We ran LDA on a neutral vacancy on the cadmium sublattice (V_Cd) (site 4 of 4) in Hg3Cd4Se2Te5 (P1) (28-atom cell, from the pure elements) (remark: doubtful: it includes the strain energy of another functional's geometry) and found that its formation enthalpy is 2.65 eV.
We ran PBEsol on iridium-site gold (Au_Ir) (site 4 of 4) in monoclinic barium iridate (C2/m) (1 in 6) and found that its DOS near EF (about ±0.4 eV) is 0.501 states/eV per atom, its spin polarisation near the Fermi level is -5.03 %, its total spin magnetic moment of the cell is 1.72 μ_B and its max. atomic spin moment ms is 0.386 μ_B.
When germanium-site lead (Pb_Ge) in CdAg2GeSe3Te (Cm) (1 in 4) is calculated with HSE06, the calculated maximum bandgap in the neighbourhood of the Fermi energy is 0.527 eV and the calculated E_gap (HOMO-LUMO) is 0.527 eV.
When Zn3Mg3Ni4Sr2 (Cmmm) is calculated with r2SCAN, the volume per atom is 18.1 A^3/atom.
We ran r2SCAN on a neutral hydrogen interstitial defect (H_i) in nordenskiöldine (CaB2SnO6) (40-atom cell) and found that its largest atomic shift in the host crystal is 0.790 Å.
We ran PBEsol on aluminum-site arsenic (As_Al) (next to 6 Al and 8 Ru) in Al3Ru2 (I4/mmm) (6.67% As) and found that its DOS near EF (about ±0.4 eV) is 0.251 states/eV per atom.
We ran PBEsol on InZrSc (I4mm) and found that its elastic stiffness c13 is 78.81 GPa, its elastic stiffness c33 is 98.25 GPa, its elastic stiffness c44 is 85.72 GPa, its VRH Poisson's ratio is 0.298, its vL (polycrystal) is 4.704 km s⁻¹ and its vt (polycrystal) is 2.524 km s⁻¹.
When Mo substituting for Ir in IrAl3 (P63/mmc) (25% Mo) is calculated with r2SCAN+SOC, the DOS near EF (about ±0.4 eV) is 0.233 states/eV per atom.
When a neutral Al vacancy (site 1 of 3) in SrY2Al9 (R-3m) (48-atom cell, from the pure elements) is calculated with r2SCAN, the formation enthalpy is 1.53 eV.
When a (100)-oriented surface of stannite CFTS (8.1 Å film) is calculated with HSE06 (remark: not the ground state), the VBM depth below vacuum is 6.00 eV.
We ran HSE06 on the (110) surface of LaZnAl (C2/m) (11.8 Å film) and found that its workfunction is 3.10 eV.
When the (100) surface of ScNi2P2 (I4/mmm) (7.4 Å film) is calculated with PET-OMat-S (machine-learned potential), the surface energy per unit area is 1.46 J/m2.
We ran MVS on Ag substituting for Mo in scheelite-type BaMoO4 (I41/a) (1 in 4) and found that its total spin magnetic moment of the cell is 3 μ_B and its max. atomic spin moment ms is 0.592 μ_B.
When germanium-site lithium (Li_Ge) in Zr3GeO8 (I-42m) (1 in 4) is calculated with r2SCAN, the length of lattice vector a is 5.056 Å, the cell length c is 10.38 Å, the mean dopant–neighbour distance over the 4 closest atoms is 1.921 Å and the ΔV_atom/V_atom is 0.522 %.
When Y4N2Br5Cl (Cm) is calculated with HSE06 (remark: doubtful: it includes the strain energy of another functional's geometry), the excess enthalpy over a mechanical mixture of C2/m Y2NCl3 and C2/m Y2NBr3 is -1.203 meV per atom.
We ran M06-SX on Al4Ga4Te3SeS4 (P3m1) (remark: doubtful: it includes the strain energy of another functional's geometry) and found that its excess enthalpy over a mechanical mixture of P3m1 GaAlTeS and P3m1 GaAlSeS is 1.861 meV per atom.
We ran LDA on a neutral Sb-on-In antisite (site 5 of 6) in In6P4AsSb (P3m1) (36-atom cell) and found that its calculated E_gap (HOMO-LUMO) is 0.000 eV.
We ran PBEsol on Ni3Rh (Pm-3m) and found that its elastic-constant Debye temperature TD is 475.9 K.
When aluminum-site silicon (Si_Al) (12-fold site) in Al4Co (I4/mmm) (1 in 36) is calculated with HSE06 (remark: doubtful), the ΔE_sub is 0.51 eV.
We ran HSE06 on Sc8CAs3S3 (R-3m) and found that its DOS near EF (about ±0.4 eV) is 0.420 states/eV per atom.
When Ag4CuSc (R3m) is calculated with PET-MAD-S 1.6 (machine-learned potential), the elastic-constant Debye temperature TD is 253.5 K.
We ran OFR2 on zirconium-site bismuth (Bi_Zr) in zirconium monosulfide (P4/nmm) (1 in 16) and found that its DOS near EF (about ±0.4 eV) is 0.574 states/eV per atom.
We ran r2SCAN on a neutral vacancy on the iridium sublattice (V_Ir) in PdPt6Ir (P4/mmm) (32-atom cell, from the pure elements) and found that its formation enthalpy is 0.13 eV.
When a neutral vacancy on the cadmium sublattice (V_Cd) (site 4 of 4) in Zn4Cd4SSe7 (P3m1) (48-atom cell, from the pure elements) is calculated with SevenNet-l3i5 (machine-learned potential), the formation enthalpy is 2.51 eV.
When scandium vanadate (P2/c) is calculated with PBEsol, the hole effective mass (harmonic mean over directions) is 1.346 m₀, the Voigt–Reuss–Hill shear modulus is 56.39 GPa, the VRH Young's modulus is 151.5 GPa, the VRH Poisson's ratio is 0.343 and the vL (polycrystal) is 7.320 km s⁻¹.
When Al2Mo3W3 (Pmm2) is calculated with SG4, the DOS near EF (about ±0.4 eV) is 0.419 states/eV per atom.
We ran PET-OMat-S (machine-learned potential) on FeCo2Pt (P4mm) and found that its lowest zone-center optical phonon frequency (negative if imaginary) is 99.85 cm⁻¹.
When Ga2In2B4AsP7 (P1) is calculated with PBEsol, the formation energy is -0.12 eV per atom.
When germanium-site silicon (Si_Ge) (5-fold site) in ZnIr4Ca2Ge3 (C222) (1 in 9) is calculated with r2SCAN, the DOS near EF (about ±0.4 eV) is 0.349 states/eV per atom.
We ran r2SCAN on CoGa7N8 (P4/mmm) (far pair) and found that its shortest Co–Co distance is 4.213 Å.
We ran PET-OMat-S (machine-learned potential) on a (10-11)-oriented surface of Y3Se2 (R-3c) (11.3 Å film) and found that its surface energy per unit area is 0.68 J/m2.
When In5Al3Pt6Si (R3) is calculated with r2SCAN, the formation energy is -0.67 eV per atom.